Simulation summary

KCuF2 in P4/mmm by optB88-vdW (remark: doubtful) => lowest optical phonon at the zone centre (negative if imaginary) -224.3 cm⁻¹
HfVN2 in P3m1 by MACE-MPA-0 (machine-learned potential) => shear modulus (Hill average) 116.4 GPa, Young's modulus (Hill average) 301.1 GPa, elastic constant C11 394.8 GPa, elastic constant C12 165.4 GPa, elastic constant C13 169.8 GPa, elastic constant C33 388.5 GPa
SnSi5C6 in C2, +2.4% biaxial strain in the (100) plane, other dimensions held by HSE06@PBE => calculated smallest direct gap 2.302 eV
Lu3CuS3Te2 in P-62m, -3% biaxial strain in the (10-10) plane by MACE-MPA-0 (machine-learned potential) => energy relative to the unstrained cell 2.007 meV/atom, mean in-plane stress, positive in tension -0.829 GPa
trigonal Te in P3121, -1.2% uniaxial strain along [1-100] by DFT-PBEsol => mean transverse strain 0.321 %
HoCo4C in P6/mmm by DFT-PBE => volume 12.0 Å³ per atom
LaYO3 in P3m1, +1.5% biaxial strain in the (10-10) plane by mBJ (remark: doubtful) => hole mass (harmonic mean over directions) 1.532 m_e
PtCu6 in R-3m, -1% biaxial strain in the (0001) plane by PET-OMat-S (machine-learned potential) => volume 12.4 Å³ per atom
B2 RuAl in Pm-3m, -0.8% uniaxial strain along [001] by PET-MAD-S 1.6 (machine-learned potential) => lowest optical phonon at the zone centre (negative if imaginary) 321.1 cm⁻¹
CuGaO2 in P3m1 by DFT-r2SCAN => density of states within about 0.2 eV of the Fermi level 0.331 states/eV per atom, mean Fermi velocity 1.538 10⁵ m/s, spin polarisation near the Fermi level -51.88 %, largest spin moment on one atom 0.153 μB
Zr3Mo2VN6 in P3m1 by SevenNet-l3i5 (machine-learned potential) => lowest optical phonon at the zone centre (negative if imaginary) 49.31 cm⁻¹
Sn6SSe3Te2 in C2/m, -2.4% biaxial strain in the (001) plane by DFT-r2SCAN => energy relative to the unstrained cell 9.335 meV/atom, mean in-plane stress, positive in tension -2.181 GPa